Simulation summary

crystal & symmetry & system & experimental value & method & result \\
\hline
V2WO8 & Cm & - & - & r²SCAN+U & density 4.82 g/cc; E_compound − E_competing phases 23 meV per atom \\
TlCrO3 & Pnma & - & - & r²SCAN+U & density 9.11 g/cc; E_compound − E_competing phases 50 meV per atom \\
RbCaPO4 & P21/m & - & - & r2SCAN & density 3.28 g/cc; E_compound − E_competing phases -8 meV per atom; cohesive energy (E_coh) 5.36 eV/atom \\
Nb2FeAl3 & P63/mmc & - & - & r2SCAN & density 5.91 g/cc; E_compound − E_competing phases -30 meV per atom; cohesive energy (E_coh) 5.13 eV/atom; DOS at the Fermi level 0.34 per eV per atom \\
Cu3BS4 & I-42m & - & - & r2SCAN & density 4.37 g/cc; E_compound − E_competing phases -18 meV per atom; cohesive energy (E_coh) 4.11 eV/atom; DOS at the Fermi level 0.59 per eV per atom \\
RuIrO4 & Cmmm & - & - & r2SCAN & density 9.39 g/cc; E_compound − E_competing phases -4 meV per atom; cohesive energy (E_coh) 5.21 eV/atom; DOS at the Fermi level 0.35 per eV per atom \\
zinc-blende mercury selenide & F-43m & - & density = 8.2 g/cm³ (tiemannite) & r2SCAN & density 7.84 g/cc; E_compound − E_competing phases -151 meV per atom; DOS at the Fermi level 0.01 per eV per atom \\
YMoN3 & Pna21 & - & - & r2SCAN & density 6.19 g/cc; cohesive energy (E_coh) 5.90 eV/atom \\
Ho3Cu4Ge4 & Immm & - & - & r2SCAN & density 9.14 g/cc; E_compound − E_competing phases -30 meV per atom; DOS at the Fermi level 0.19 per eV per atom \\
BaGeSe3 & Cmce & - & BaGeSe3 (Pnnm): density = 4.93 g/cm³ (single crystal, X-ray density, X-ray diffraction) & r²SCAN+rVV10 & density 5.14 g/cc; E_compound − E_competing phases 45 meV per atom; cohesive energy (E_coh) 4.06 eV/atom \\
K2SrF4 & Pbam & - & - & r2SCAN & density 3.04 g/cc; E_compound − E_competing phases 42 meV per atom; cohesive energy (E_coh) 4.45 eV/atom \\
elpasolite K2NaYF6 & - & - & - & r2SCAN & density 3.04 g/cc; E_compound − E_competing phases 50 meV per atom; cohesive energy (E_coh) 4.77 eV/atom \\
α-boron oxide & - & - & density = 2.56 g/cm³ (B2O3-I (hexagonal)), cohesive energy = 6.4718 eV per atom (hexagonal, 0 K) & r2SCAN & density 2.52 g/cc; E_compound − E_competing phases -1284 meV per atom; cohesive energy (E_coh) 6.72 eV/atom \\
Pb2HfTiO6 & R3m & spin-paired calculation & - & r2SCAN & density 9.16 g/cc; cohesive energy (E_coh) 6.01 eV/atom \\
CuTaO3 & R-3c & - & - & r2SCAN & density 8.83 g/cc; E_compound − E_competing phases 80 meV per atom; cohesive energy (E_coh) 6.28 eV/atom \\
FePt2Cu & P4/mmm & - & density = 14.9 g/cm³ (tulameenite) & r2SCAN & density 15.46 g/cc; E_compound − E_competing phases 21 meV per atom; cohesive energy (E_coh) 5.29 eV/atom; DOS at the Fermi level 0.29 per eV per atom \\
MgO2 & Pa-3 & - & density = 3.3 g/cm³, cohesive energy = 303.6 kcal/mol (single crystal, atomization enthalpy at 298.15 K) & r2SCAN & density 3.31 g/cc; E_compound − E_competing phases 121 meV per atom; cohesive energy (E_coh) 4.33 eV/atom \\
Cr3PdN & P-4m2 & spin-paired calculation & - & r2SCAN & density 8.32 g/cc; cohesive energy (E_coh) 3.89 eV/atom; DOS at the Fermi level 1.116 per eV per atom \\
InAlN2 & Pmc21 & - & - & r2SCAN & density 5.52 g/cc; E_compound − E_competing phases 39 meV per atom; cohesive energy (E_coh) 4.72 eV/atom \\
Ti3S4 & C2/m & - & density = 3.798 g/cm³ (monoclinic superstructure of NiAs type, powder, pycnometry) & r2SCAN & density 3.75 g/cc; E_compound − E_competing phases 35 meV per atom; cohesive energy (E_coh) 5.32 eV/atom; DOS at the Fermi level 0.54 per eV per atom \\
Tb4AlTe3 & P2/c & - & - & r²SCAN+rVV10 & density 7.48 g/cc; E_compound − E_competing phases 28 meV per atom; DOS at the Fermi level 0.31 per eV per atom \\
ferberite (iron tungstate) & P2/c & - & density = 7.549 g/cm³ (ferberite, single crystal, calculated from unit cell) & r²SCAN+U+rVV10 & density 7.54 g/cc; E_compound − E_competing phases -84 meV per atom \\
Hg3ZnS4 & P-43m & - & - & r2SCAN & density 6.81 g/cc; E_compound − E_competing phases 34 meV per atom; cohesive energy (E_coh) 2.23 eV/atom \\
Ti2Cu & I4/mmm & - & - & r2SCAN & density 5.80 g/cc; E_compound − E_competing phases -21 meV per atom; cohesive energy (E_coh) 4.54 eV/atom; DOS at the Fermi level 0.45 per eV per atom \\